We ran PBE on TiVO4 (Cm) and found that its atomic volume is 11.9 Å³ per atom.
We ran PBE on a (101̄0) slab of ordered Hf₀.₅Ti₀.₅C (#166) (4.6 Å thick film) and found that its density of states N(E) averaged over approximately E_F ± 0.2 eV is 0.847 states/eV per atom.